DFT results

## hydroxylated monoclinic HfO2(-111), with 2.3 terminal OH and 2.3 bridging OH per nm², band of the O-H stretch of OH bonded to two Hf (2 modes per cell) at the reacting site before the step O-H* + RuCp2 → O-Ru(C5H5)* + CpH, 1.3 nm² cell
r²SCAN+rVV10 results
remark: such values missed their lab check in r2SCAN+rVV10
ω_harm (intensity-weighted mean): 3761 cm-1
anharmonic wavenumber estimated from a Morse potential: 3574 cm-1
vibrational wavenumber in the harmonic approximation with hydrogen exchanged for deuterium: 2736 cm-1

## Be (P63/mmc, No. 194), fully relaxed (0001)[2-1-10] shear deformation
r2SCAN results
Cauchy shear stress τ under 1.4% shear deformation: 2.45 GPa
Cauchy shear stress τ under 3.5% shear deformation: 6.03 GPa
Cauchy shear stress τ under 7% shear deformation: 11.5 GPa
Cauchy shear stress τ under 10.5% shear deformation: 16.1 GPa
Cauchy shear stress τ under 14% shear deformation: 19.2 GPa
Cauchy shear stress τ under 15.8% shear deformation: 19.9 GPa

## reaction Al(acac)I* → AlI* + acac* on Al-terminated Ni2Al3(10-11), acac: acetylacetonate
rev-vdW-DF2 results
remark: this method missed its lab check
barrier height from the adsorbed reactant to the transition state: 1.02 eV

## stibnite Sb2S3 (Pnma), Zr on Sb's site, on the 4c site with 5 S neighbours at a mean 2.70 Å
r²SCAN+rVV10 with HSE06 band edges results
remark: a lower state may be missing; less sure for a partly filled d or f shell; this method missed its lab check
(-/+) CTL above the VBM: 1.40 eV
(-/+) CTL below the CBM: 0.43 eV

## Ti diffusion along the Rh Σ5(001) twist GB (fcc)
r2SCAN results
remark: this method missed its lab check
migration barrier of the Ti_Rh–V_Rh complex in the [310] direction: 0.71 eV
migration barrier of the Ti_Rh–V_Rh complex in the [-130] direction: 0.73 eV

## Si3H8* → SiH3SiH2SiH2* + H* on Si-terminated C54-TiSi2(111) with preadsorbed CH3CH(CH3)O at 4.4 nm⁻², 1.36 nm² of surface per periodic cell
harmonic transition-state theory on rev-vdW-DF2 results
remark: this method missed its lab check on clean surfaces' barriers; the surface itself rearranges; the layer rearranges into a higher form than its reference, and a lower one may exist; the layer has a lower arrangement that the search missed; the saddle has no imaginary mode on a rigid slab; counts from the reactant's rearranged layer; the top may be too high, as its layer is in a higher form than the reactant's; the search may have missed a lower arrangement of the layer; the barrier may be too low, as DFT didn't follow the whole path
log10 k_b (s⁻¹ per site, unit coverages) at 300 °C: -2.7

## InGaZnO4 (P2/m, No. 10), pair made of tin substituting for gallium and an indium-site vacancy, cation-ordered structure, In site coordinated by 6 O, average distance 2.19 Å, total magnetic moment 1 μB for q = -1 and 0 μB for q = -2
DD-r²SCAN + one-dimensional multiphonon theory with HSE06 coupling results
remark: the same atoms are lower as another defect; from an extrapolated curve; such values missed their lab check badly, and real capture can be far faster
direct non-radiative multiphonon capture cross-section for holes at 300 K, defect initially in charge state -2: 6.6e-15 cm²

## protonolysis reaction ScBr2F(g) + HF(g) → ScBrF2(g) + HBr(g)
collision-limit rate theory on PBE0-D3(BJ)//ωB97X-D3(BJ) results
remark: the same calculation in ωB97M-V missed its lab check on rates; no saddle was found, and the real rate may be far lower
base-10 logarithm of an upper limit to the limiting high-pressure rate constant k_∞ in cm³ molecule⁻¹ s⁻¹ at 100 °C: -9.3
base-10 logarithm of an upper limit to the limiting high-pressure rate constant k_∞ in cm³ molecule⁻¹ s⁻¹ at 200 °C: -9.2
base-10 logarithm of an upper limit to the limiting high-pressure rate constant k_∞ in cm³ molecule⁻¹ s⁻¹ at 300 °C: -9.2
base-10 logarithm of an upper limit to the limiting high-pressure rate constant k_∞ in cm³ molecule⁻¹ s⁻¹ at 400 °C: -9.2

## pristine β-Si3N4(0001), C atom (in C3H7O; bonded to H, O and 2 C) of reacted AlMe2(OiPr) (split into Al (on N), 2 × CH3 (on Si) and C3H7O (on Si)), adsorbed at a surface density of 0.67 × 10¹⁴ per cm²
r²SCAN on r²SCAN+rVV10 geometries results
remark: the surface is metastable, as it has a lower form; other products may be lower
initial-state Bader charge of C (no core hole): 0.59 e
Bader charge of C with the core hole (hole charge included): -0.52 e
Bader electrons gained by the adsorbate upon core-hole creation (overestimates the charge transfer): 0.15

## wurtzite GaN (P63mc), Si on Ga's site next to interstitial N, charge +1, Cs symmetry, local vibrational mode: the 2nd highest of 11, shared by the defect's N and Si
PBEsol at r²SCAN's lattice results
harmonic frequency: 850 cm-1

## substitutional Mg at the Mo site 2.3 Å below the Mo/Si-terminated (110) surface of tetragonal MoSi2
rev-vdW-DF2 results
vertical offset of Mg above the highest atoms of the clean substrate: -2.08 Å
Mg off-centering distance: 0.23 Å
distance between Mg and the closest Si atom: 2.68 Å
distance between Mg and the closest Mo atom: 2.97 Å
AIM atomic charge q_Mg: 1.53 e
maximum relaxation distance of any host atom: 0.37 Å

## Cu (Fm-3m), adsorbed atomic B on the (100) surface, unreconstructed, with the step along [011], on the vicinal (9 -1 1) surface with terraces 11.4 Å wide, one B per 7.6 Å of step, with B at the step, bonded to 2 Cu of the step's edge, 2 Cu of the terrace and 1 Cu beneath the surface
r²SCAN+rVV10 on rescaled PBEsol geometries results
remark: not checked against measurements
E − E(most stable terrace site): 0.09 eV

## subsurface Si migration toward the (111) surface of Pd, 1.7 Si atoms/nm², from the most stable site 2.15–4.3 Å below the surface to the most stable surface site
rev-vdW-DF2 results
remark: not checked against measurements; metastable, as a structure with a displaced host atom lies lower; the saddle leads to a state with a displaced host atom; not the effective barrier, as the route passes a lower minimum that would trap the atom
saddle-point energy relative to the initial site, ZPE not included: 0.37 eV

## gas-phase ion-pair formation e⁻ + Hf(SiH3)(NMe2)3 → Hf(NMe2)3⁺ + SiH3⁻ + e⁻
B2GP-PLYP-D3(BJ)//ωB97X-D3(BJ) results
remark: not checked against measurements
E_th (thermochemical, 0 K): 7.11 eV

## (2×1)-reconstructed Ge(100) surface with each dimer atom capped by one H, Cl atom (bonded to Ge of the surface) of the adsorbed product of the step Ge-H* + BCl3 → Ge-Cl* + BHCl2, adsorbed at a surface density of 0.78 × 10¹⁴ per cm²
r²SCAN ΔSCF on r²SCAN+rVV10 geometries results
remark: the product may have lower forms
Cl 2p3/2 BE (vs. E_vac of the adsorbate-free surface, one-point calibration to experiment): 203.10 eV

## α-PdCl2(110), ligand transfer Cl* + Zn(C2H5)2 → C2H5* + ZnCl(C2H5), which hands C2H5 to a top Pd atom (originally bonded to 4 Cl), 1.55 nm² cell
HSE06-D3(BJ)//r²SCAN+rVV10 results
remark: r2SCAN+rVV10 missed its lab check on barriers
E_a from the adsorbed state: 0.83 eV
transition-state energy relative to the separated reactants: 0.09 eV
reverse activation barrier relative to the adsorbed products: 1.09 eV
overall activation barrier including product desorption (maximum energy increase from any state to a subsequent one): 0.83 eV